Task: estimate the HSEsol result for rhombohedral Cu1 Fe1 Se3 [R-3].
Answer: calculated band gap 0.00 eV